We ran DFT-r2SCAN on Nb4VCrC2N4 in No. 8 (-1.5% biaxial strain parallel to (100)) and found that its volume per atom is 10.0 Å3/atom. When cadmium orthosilicate in No. 139 is calculated with vdW-DF3-opt2, the volume per atom is 10.6 Å3/atom.